Simulation summary

Within r²SCAN+rVV10, Cr<sub>2</sub>OSI<sub>2</sub> in Pmm2 (under 2 GPa pressure) is found to have a longest Cr bond length in the first coordination shell of 2.315 Å and a volumetric change of -5.353 %.